First-principles data

compound; space group; system; functional; result
Zn2SeTe; P3m1, no. 156; neutral Te self-interstitial, 36-atom cell, chemical potentials of the pure elements; PET-OMat-S (machine-learned potential); defect formation enthalpy ΔHf 2.12 eV
Pd9GaSn2; I4mm, no. 107; neutral Pd monovacancy (site 4 of 6), 24-atom host supercell; N12; density of states within about 0.4 eV of the Fermi energy 0.396 states/eV per atom